{"compound": "Ni(CH3CH(CH3)NC(CH3)NC(CH3)CH3) adsorbed on Al-terminated NiAl(100)", "method": "rev-vdW-DF2", "internal Ni-N bond length of the adsorbate [Å]": 1.89}